Formula & System & Functional & Remark & Energy relative to F on the surface [eV] \\
\hline
Ni-terminated δ-Ni$_{2}$Si(100) slab with F in a subsurface interstitial position & axes b < a < c, 1.9 F atoms/nm², most stable site 2.15 to 4.3 Å deep & r²SCAN+rVV10 on rescaled rev-vdW-DF2 geometries & the same calculation in rev-vdW-DF2 missed its lab check on pure metals; metastable, as a structure with a displaced host atom lies lower & 4.49 \\
fluorine interstitial in the subsurface region of NiSi$_{2}$(111) (Si-terminated) & the most weakly bound atom of an adsorbed layer of 9.8 F atoms/nm² (5 per cell), with the others left on the surface, most stable site up to 2.58 Å deep & RPBE on rescaled rev-vdW-DF2 geometries & the same calculation in rev-vdW-DF2 missed its lab check on pure metals; reference state: metastable, as a structure with another adatom moved lies lower & 2.29 \\
subsurface interstitial F under the Co/Si-terminated CoSi2(110) surface & the most weakly bound atom of an adsorbed layer of 4.9 F atoms/nm² (4 per cell), with the others left on the surface, most stable site 2.15 to 4.3 Å deep & r²SCAN+rVV10 on rescaled rev-vdW-DF2 geometries & the same calculation in rev-vdW-DF2 missed its lab check on pure metals; metastable, as a structure with another adatom moved lies lower & 3.40 \\